Computed values

Within r²SCAN, against HSE06's band edges, copper substituting for magnesium (CuMg) in Mg3BeTe4 (Pmn21, #31) is found to have an EA − EV for Cu of 1.23 eV and a depth of the defect's deepest level from the nearer band edge of 1.23 eV.